formula & space group & system & theory & remark & result \\
\hline
monoclinic ZrO$_{2}$ & P2$_{1}$/c, No. 14 & Cu-on-Zr substitution (CuZr), N↑ − N↓ equivalent to 0 μB at q = -1 and 1 μB at q = -2 & r2SCAN & the spin is unsure; the host also self-traps holes; such barriers missed their lab check, and real ones can be far lower & ΔE$_{b}$ for hole capture, q = -2 (classical, from potential energy curves along the configuration coordinate) 0.04 eV; ΔE$_{b}$ for h⁺ capture (Marcus), initial charge state -2 0.03 eV \\
β-Ga2O3 & C2/m & S on O's site next to a vacancy of O, on the O site with 3 Ga neighbours at a mean 1.91 Å and the O site with 3 Ga neighbours at a mean 1.91 Å, net spin 1 μB at charge +1 and 0 μB at charge 0, in a metastable form at charge 0 & HISS & one charge is never the lowest (negative U); one vibration describes it poorly; the host also self-traps holes; such barriers missed their lab check, and real ones can be far lower & ΔE$_{b}$ for hole capture, q = 0 (classical, from potential energy curves along the configuration coordinate) 0.84 eV; ΔE$_{b}$ for h⁺ capture (Marcus), initial charge state 0 0.56 eV \\
ZrSiO4 & I41/amd & vacancy of Si, net spin 1 μB at charge -1 and 0 μB at charge -2, in a metastable form at charge -2 & DD-r²SCAN & one charge is never the lowest (negative U); one vibration describes it poorly; from an extrapolated curve; such barriers missed their lab check, and real ones can be far lower & ΔE$_{b}$ for hole capture, q = -2 (classical, from potential energy curves along the configuration coordinate) 1.91 eV \\
4H-SiC & - & O–N defect pair (OC–NC), C h site and C k site, spin polarization 1 μB at q=0, 0 μB at q=-1, metastable atomic arrangement at q=-1 & DD-r²SCAN & one charge is never the lowest (negative U); such barriers missed their lab check, and real ones can be far lower & classical activation energy for electron capture at charge 0, from the CC diagram 0.08 eV; ΔE$_{b}$ for e⁻ capture (Marcus), initial charge state 0 0.09 eV; ΔE$_{b}$ for h⁺ capture (Marcus), initial charge state -1 2.11 eV \\
ZnO & - & vacancy–S defect pair (VO–SO), N↑ − N↓ equivalent to 1 μB at q = +1 and 0 μB at q = 0 & DD-r²SCAN & one charge is never the lowest (negative U); such barriers missed their lab check, and real ones can be far lower & classical activation energy for electron capture at charge +1, from the CC diagram 0.03 eV; ΔE$_{b}$ for e⁻ capture (Marcus), initial charge state +1 0.02 eV; ΔE$_{b}$ for hole capture, q = 0 (classical, from potential energy curves along the configuration coordinate) 0.25 eV; ΔE$_{b}$ for h⁺ capture (Marcus), initial charge state 0 0.16 eV \\
bixbyite In$_{2}$O$_{3}$ & - & H–C defect pair ($\mathrm{H_{i}}$–$\mathrm{C_{O}}$), N↑ − N↓ equivalent to 1 μB at q = +2 and 0 μB at q = +1 & r2SCAN & it has rearranged away from the named sites; one charge is never the lowest (negative U); the host also self-traps holes; such barriers missed their lab check, and real ones can be far lower & ΔE$_{b}$ for hole capture, q = +1 (classical, from potential energy curves along the configuration coordinate) 0.10 eV \\
zinc-blende ZnSe & F-43m & Ag on Zn's site, net spin 1 μB at charge 0 and 0 μB at charge -1 & HISS & from an extrapolated curve; such barriers missed their lab check, and real ones can be far lower & ΔE$_{b}$ for hole capture, q = -1 (classical, from potential energy curves along the configuration coordinate) 0.12 eV \\
diamond cubic Si & Fd-3m & Zn on Si's site next to interstitial C, net spin 0 μB at charge 0 and 1 μB at charge -1, in a metastable form at charge 0 & r2SCAN & the same atoms are lower as another defect; such barriers missed their lab check, and real ones can be far lower & classical activation energy for electron capture at charge 0, from the CC diagram 0.67 eV; ΔE$_{b}$ for e⁻ capture (Marcus), initial charge state 0 0.56 eV; ΔE$_{b}$ for hole capture, q = -1 (classical, from potential energy curves along the configuration coordinate) 0.61 eV; ΔE$_{b}$ for h⁺ capture (Marcus), initial charge state -1 0.43 eV \\
α-Al2O3 & R-3c & Y on Al's site next to a vacancy of O, net spin 0 μB at charge +2 and 1 μB at charge +1, in a metastable form at charge +2 & r2SCAN & such barriers missed their lab check, and real ones can be far lower & classical activation energy for electron capture at charge +2, from the CC diagram 2.33 eV; ΔE$_{b}$ for e⁻ capture (Marcus), initial charge state +2 2.06 eV; ΔE$_{b}$ for hole capture, q = +1 (classical, from potential energy curves along the configuration coordinate) 0.25 eV; ΔE$_{b}$ for h⁺ capture (Marcus), initial charge state +1 0.23 eV \\
Si2N2O & Cmc21 & Sb on Si's site, net spin 0 μB at charge -1 and 1 μB at charge -2 & DD-r²SCAN & one charge is never the lowest (negative U); the same atoms are lower as another defect; such barriers missed their lab check, and real ones can be far lower & classical activation energy for electron capture at charge -1, from the CC diagram 0.04 eV; ΔE$_{b}$ for e⁻ capture (Marcus), initial charge state -1 0.03 eV \\
m-HfO$_{2}$ & - & La–C defect pair (LaHf–CO), 3-coordinate O site, mean O–Hf bond length 2.08 Å, spin-only moments 1 μB (charge +2) and 2 μB (charge +1), charge +2 in a higher-lying local minimum & DD-r²SCAN & it has rearranged away from the named sites; one charge is never the lowest (negative U); from an extrapolated curve; such barriers missed their lab check, and real ones can be far lower & classical activation energy for electron capture at charge +2, from the CC diagram 0.95 eV \\
rutile SnO$_{2}$ & P4$_{2}$/mnm, No. 136 & Tc-on-Sn substitution (TcSn), N↑ − N↓ equivalent to 1 μB at q = +2 and 2 μB at q = +1 & HSE06 & such barriers missed their lab check, and real ones can be far lower & classical activation energy for electron capture at charge +2, from the CC diagram 0.52 eV; ΔE$_{b}$ for e⁻ capture (Marcus), initial charge state +2 0.49 eV; ΔE$_{b}$ for hole capture, q = +1 (classical, from potential energy curves along the configuration coordinate) 0.00 eV; ΔE$_{b}$ for h⁺ capture (Marcus), initial charge state +1 0.00 eV \\
β-Si$_{3}$N$_{4}$ & P6$_{3}$/m, No. 176 & P–P defect pair (PSi–PSi), N↑ − N↓ equivalent to 0 μB at q = 0 and 1 μB at q = -1 & HSE06 & it has rearranged away from the named sites; one charge is never the lowest (negative U); from an extrapolated curve; such barriers missed their lab check, and real ones can be far lower & classical activation energy for electron capture at charge 0, from the CC diagram 0.11 eV; ΔE$_{b}$ for e⁻ capture (Marcus), initial charge state 0 0.12 eV; ΔE$_{b}$ for h⁺ capture (Marcus), initial charge state -1 1.25 eV \\
Ge & - & Sn–S defect pair (SnGe–SGe), N↑ − N↓ equivalent to 1 μB at q = +1 and 0 μB at q = 0 & HISS & it has rearranged away from the named sites; one vibration describes it poorly; such barriers missed their lab check, and real ones can be far lower & ΔE$_{b}$ for hole capture, q = 0 (classical, from potential energy curves along the configuration coordinate) 0.00 eV \\
hexagonal La2O3 & P-3m1 & C on La's site, net spin 1 μB at charge -2 and 2 μB at charge -3, in a metastable form at charge -2 & r2SCAN & one charge is never the lowest (negative U); the same atoms are lower as another defect; the carrier changes its orbital on the way; such barriers missed their lab check, and real ones can be far lower & classical activation energy for electron capture at charge -2, from the CC diagram 0.10 eV; ΔE$_{b}$ for e⁻ capture (Marcus), initial charge state -2 0.02 eV \\
HfZrO4 & Pc & interstitial N, net spin 1 μB at charge +2 and 0 μB at charge +1, in a metastable form at charge +1 & r2SCAN & the host also self-traps holes; from an extrapolated curve; such barriers missed their lab check, and real ones can be far lower & ΔE$_{b}$ for hole capture, q = +1 (classical, from potential energy curves along the configuration coordinate) 0.06 eV; ΔE$_{b}$ for h⁺ capture (Marcus), initial charge state +1 0.07 eV \\
AlN & - & vacancy–Hf defect pair (VN–HfAl), N↑ − N↓ equivalent to 1 μB at q = +1 and 2 μB at q = 0 & DD-r²SCAN & such barriers missed their lab check, and real ones can be far lower & classical activation energy for electron capture at charge +1, from the CC diagram 1.58 eV; ΔE$_{b}$ for e⁻ capture (Marcus), initial charge state +1 1.39 eV \\
GaN & - & Zn–Mg defect pair (ZnGa–MgGa), N↑ − N↓ equivalent to 1 μB at q = -1 and 0 μB at q = -2 & DD-r²SCAN & the pair isn't bound at some charges; such barriers missed their lab check, and real ones can be far lower & classical activation energy for electron capture at charge -1, from the CC diagram 1.04 eV; ΔE$_{b}$ for e⁻ capture (Marcus), initial charge state -1 1.72 eV; ΔE$_{b}$ for h⁺ capture (Marcus), initial charge state -2 0.28 eV \\
zinc-blende GaAs & F-43m & Be on Ga's site next to a vacancy of Ga, net spin 3 μB at charge -1 and 2 μB at charge -2, in a metastable form at charge -1 & HSE06 & the spin is unsure; the pair isn't bound at some charges; from an extrapolated curve; such barriers missed their lab check, and real ones can be far lower & classical activation energy for electron capture at charge -1, from the CC diagram 0.72 eV; ΔE$_{b}$ for hole capture, q = -2 (classical, from potential energy curves along the configuration coordinate) 0.11 eV \\
rhombohedral perovskite LaAlO$_{3}$ & - & Fe-on-Al substitution (FeAl), N↑ − N↓ equivalent to 4 μB at q = +1 and 5 μB at q = 0 & DD-r²SCAN & the carrier changes its orbital on the way; such barriers missed their lab check, and real ones can be far lower & classical activation energy for electron capture at charge +1, from the CC diagram 2.02 eV; ΔE$_{b}$ for h⁺ capture (Marcus), initial charge state 0 0.00 eV \\
CuAu-type InGaAs$_{2}$ & - & Rh-on-Ga substitution (RhGa), N↑ − N↓ equivalent to 1 μB at q = +1 and 2 μB at q = 0 & HSE06 & the spin is unsure; from an extrapolated curve; such barriers missed their lab check, and real ones can be far lower & ΔE$_{b}$ for hole capture, q = 0 (classical, from potential energy curves along the configuration coordinate) 0.02 eV \\
α-quartz SiO2 & P3221 & Hf on Si's site next to interstitial F, net spin 1 μB at charge 0 and 0 μB at charge -1, in a metastable form at charge -1 & DD-r²SCAN & such barriers missed their lab check, and real ones can be far lower & classical activation energy for electron capture at charge 0, from the CC diagram 2.31 eV; ΔE$_{b}$ for h⁺ capture (Marcus), initial charge state -1 0.37 eV \\
MgO & - & N-on-O substitution (NO), N↑ − N↓ equivalent to 1 μB at q = +2 and 2 μB at q = +1 & HISS & one charge is never the lowest (negative U); a lower electronic state was found; one vibration describes it poorly; the carrier moves to other atoms on the way, and a lower barrier may exist; such barriers missed their lab check, and real ones can be far lower & classical activation energy for electron capture at charge +2, from the CC diagram 0.33 eV \\
C-type Sc$_{2}$O$_{3}$ & - & H at an interstitial site ($\mathrm{H_{i}}$), N↑ − N↓ equivalent to 0 μB at q = +1 and 1 μB at q = 0 & HSE06 & one charge is never the lowest (negative U); the carrier changes its orbital on the way; one vibration describes it poorly; such barriers missed their lab check, and real ones can be far lower & ΔE$_{b}$ for hole capture, q = 0 (classical, from potential energy curves along the configuration coordinate) 0.08 eV \\
monoclinic InGaZnO$_{4}$ & P2/m, No. 10 & F–Li defect pair ($\mathrm{F_{i}}$–$\mathrm{Li_{Zn}}$), cation-ordered structure, total magnetic moment 1 μB for q = -1 and 0 μB for q = -2 & r2SCAN & the pair isn't bound at some charges; such barriers missed their lab check, and real ones can be far lower & classical activation energy for electron capture at charge -1, from the CC diagram 0.00 eV \\
alpha-quartz GeO2 & P3121 & S on O's site, net spin 1 μB at charge +1 and 0 μB at charge 0 & HSE06 & the same atoms are lower as another defect; such barriers missed their lab check, and real ones can be far lower & classical activation energy for electron capture at charge +1, from the CC diagram 2.22 eV; ΔE$_{b}$ for e⁻ capture (Marcus), initial charge state +1 2.36 eV; ΔE$_{b}$ for hole capture, q = 0 (classical, from potential energy curves along the configuration coordinate) 0.13 eV; ΔE$_{b}$ for h⁺ capture (Marcus), initial charge state 0 0.09 eV \\
rutile TiO$_{2}$ & P4$_{2}$/mnm, No. 136 & Ir-on-Ti substitution (IrTi), N↑ − N↓ equivalent to 2 μB at q = +1 and 1 μB at q = 0 & HISS & depends on the cell's size; the host also self-traps holes; such barriers missed their lab check, and real ones can be far lower & ΔE$_{b}$ for hole capture, q = 0 (classical, from potential energy curves along the configuration coordinate) 0.35 eV; ΔE$_{b}$ for h⁺ capture (Marcus), initial charge state 0 0.36 eV \\
cubic Y$_{2}$O$_{3}$ & Ia$\bar{3}$, No. 206 & Sn-on-Y substitution (SnY), 6-fold O-coordinated Y site, mean distance 2.28 Å, total magnetic moment 1 μB for q = 0 and 0 μB for q = -1 & DD-r²SCAN & one charge is never the lowest (negative U); from an extrapolated curve; such barriers missed their lab check, and real ones can be far lower & classical activation energy for electron capture at charge 0, from the CC diagram 0.27 eV \\
cubic CaF$_{2}$ & Fm$\bar{3}$m, No. 225 & O-on-F substitution (OF), N↑ − N↓ equivalent to 1 μB at q = 0 and 0 μB at q = -1 & HSE06 & such barriers missed their lab check, and real ones can be far lower & classical activation energy for electron capture at charge 0, from the CC diagram 1.26 eV \\
CdTe & - & Os-on-Cd substitution (OsCd), N↑ − N↓ equivalent to 0 μB at q = +2 and 1 μB at q = +1 & HSE06 & from an extrapolated curve; such barriers missed their lab check, and real ones can be far lower & classical activation energy for electron capture at charge +2, from the CC diagram 0.70 eV \\
zircon-type HfSiO$_{4}$ & - & B-on-Si substitution (BSi), N↑ − N↓ equivalent to 2 μB at q = +1 and 1 μB at q = 0 & r2SCAN & the same atoms are lower as another defect; one charge would lose its carrier to a band; from an extrapolated curve; such barriers missed their lab check, and real ones can be far lower & ΔE$_{b}$ for hole capture, q = 0 (classical, from potential energy curves along the configuration coordinate) 0.21 eV; ΔE$_{b}$ for h⁺ capture (Marcus), initial charge state 0 0.22 eV \\
GaP & - & P vacancy (VP), N↑ − N↓ equivalent to 1 μB at q = +2 and 0 μB at q = +1 & HSE06 & one charge is never the lowest (negative U); such barriers missed their lab check, and real ones can be far lower & ΔE$_{b}$ for hole capture, q = +1 (classical, from potential energy curves along the configuration coordinate) 0.14 eV \\